First-principles data

Q: What does r2SCAN on r2SCAN+rVV10 geometries give for a Xe atom (bonded to 2 F) of intact adsorbed XeF2 on (001)-oriented anatase TiO₂ after surface hydroxylation (4.7 × 10¹⁴ terminal OH groups/cm²) (coverage 0.78 per nm²) (remark: the real surface's full reconstruction is left out; at best metastable, as a reacted form is lower)?
A: The Bader charge of Xe (ground state) is 1.22 e.

Task: estimate the r2SCAN with a full core hole result for an O atom (neighbours Zn at 1.95 Å (which has 4 O), Ga at 1.95 Å (5 O), Ga at 2.02 Å (5 O), Zn at 2.03 Å (4 O)) in a-In–Ga–Zn–O with cation ratio In:Ga:Zn = 1:2:1 (defect-free, quenched sample 8, 1 eV broadening, energy scale calibrated to ZnO's measured peak) (remark: such values missed their lab check; a learned potential made the glass).
Answer: onset of the O K-edge absorption (where the cross-section reaches 0.25 Mb) 532.90 eV, centroid of the O K-edge absorption (over 528 to 548 eV) 538.80 eV, peak energy of the O K-edge absorption (1st of 4 peaks) 534.5 eV, peak energy of the O K-edge absorption (2nd of 4 peaks) 536.4 eV, peak energy of the O K-edge absorption (3rd of 4 peaks) 540.7 eV and peak energy of the O K-edge absorption (4th of 4 peaks) 545.1 eV

Task: estimate the r2SCAN-D4/SMD//B3LYP-D4 result for the breaking of the Ge-O bond in a cluster model of GeO₂, Ge(OGeH₃)(OH)₂-OGeH₃, on reaction with H₃PO₄ in the aqueous phase (3 further explicit waters, etchant at 1 mol/L, associative path) (remark: this method missed its lab check).
Answer: Gibbs energy of the reactant complex relative to the separated reactants (25 °C) -3.4 kJ/mol, Gibbs energy of the first intermediate relative to the separated reactants (adduct, 25 °C) 17.0 kJ/mol, Gibbs energy of the second intermediate relative to the separated reactants (adduct, 25 °C) 11.6 kJ/mol, Gibbs energy of the second transition state relative to the separated reactants (Ge-O breaks, 25 °C) 23.9 kJ/mol and Gibbs energy of the product complex relative to the separated reactants (25 °C) 0.0 kJ/mol

Q: What does PBE0-D3(BJ)/SMD//B3LYP-D4 give for the reaction in water of the H₂PO₄⁻ anion with the silicon nitride model compound Si(NHSiH₃)(NH₂)₂-NHSiH₃ to break the Si–N bond (3 further explicit waters, etchant at 1 mol/L, associative path) (remark: this method missed its lab check)?
A: The Gibbs energy of the third transition state relative to the separated reactants (Si-N breaks, 25 °C) is 4.7 kJ/mol and the Gibbs energy of the product complex relative to the separated reactants (25 °C) is -30.8 kJ/mol.

Q: What does r2SCAN meta-GGA give for silicon substituting for zinc neighboring nitrogen substituting for oxygen in ZnO (charge +1, Cs symmetry, local vibrational mode: the 8th highest of 10, in a phonon gap) (remark: its lab check passed, but had no case like this)?
A: The isotope shift of the harmonic wavenumber (³⁰Si in place of ²⁸Si at the defect's Si) is -0.6 cm-1, the isotope shift of the harmonic wavenumber (¹⁵N in place of ¹⁴N at the defect's N) is -0.9 cm-1 and the isotope shift of the harmonic wavenumber (¹⁸O in place of ¹⁶O at an O 1.69 Å from the defect's Si) is -9.1 cm-1.

Q: What does HSE06 hybrid DFT give for W on Ga's site with added H near the interface of amorphous Al2O3 on β-Ga2O3(-201) (2.3 Å into the β-Ga2O3 from interface 1) (remark: one site in one model; this method missed its lab check)?
A: The isotropic W-183 hyperfine coupling of the atom with the most spin (charge state 0) is -166.4 MHz.

Task: estimate the r2SCAN+rVV10 result for the etch step XeF2(g) → F (on 1 Ga) + XeF (near the surface, with no covalent bond to it) (XeF2 breaking its Xe-F bond) on bare GaP(110) surface (1.25 nm² cell).
Answer: zero-point correction to the adsorption energy before reaction 0 eV and zero-point correction to the reaction energy (from the separated reactants to the product) -0.02 eV

Q: What does HISS give for a regular Si-Si bond with added OH near the interface of SiO2 on Si(001) (model 2) (1.9 Å into the Si from interface 1) (remark: one site in one model; a lower structure may be missing; not checked against measurements)?
A: The passivation reaction energy (negative if exothermic) exchanging atoms with O2 molecules and H2 molecules (Fermi level at mid-gap of Si) is -3.73 eV and the passivation reaction energy (negative if exothermic) from H2O, releasing 1/2 H2 (Fermi level at mid-gap of Si) is -0.97 eV.